Computed values

DFT-r2SCAN predicts that Ga3Mn4V2 (space group P-3m1) has a resistivity times mean free path along worst axis of 87.9 ×10⁻¹⁶ Ω m².
DFT-r2SCAN predicts that Sn3AuSr (space group Cmmm) has a resistivity times mean free path along worst axis of 54.9 ×10⁻¹⁶ Ω m².